Computed values

| compound | space group | case | functional | E_form [eV atom⁻¹] | observed |
|---|---|---|---|---|---|
| monoclinic LiCaAuC4 | C2 | - | r2SCAN meta-GGA | 0.16 | - |
| tetragonal LuIrIn5 | I4mm | no spin | r2SCAN meta-GGA | -0.33 | - |
| orthorhombic NaCuHfSe3 | Pnma | - | r2SCAN+rVV10 | -1.22 | - |
| orthorhombic KNaNi2O4 | Pmm2 | - | r2SCAN+U | -1.13 | - |
| NiAlCrO4 | Imma | - | r2SCAN+U | -2.42 | - |
| 2H-stannic sulfide | - | - | HSE06+D3 | -0.52 | formation enthalpy -153.6 kJ/mol (298 K) |
| orthorhombic BiReO4 | Cmcm | - | r2SCAN meta-GGA | -1.58 | - |
| tetragonal CsPdTl | P4/nmm | - | r2SCAN meta-GGA | -0.20 | - |
| cubic Zr2Ru6B | Fm-3m | - | r2SCAN meta-GGA | -0.39 | - |
| HoTl | Cmcm | - | DFT (PBE) | -0.30 | - |
| cubic Rb2AgFeCl6 | Fm-3m | - | HSE06 hybrid DFT | -1.45 | - |
| Pa3Ir3Sb4 | I-43d | - | r2SCAN+rVV10 | -0.89 | - |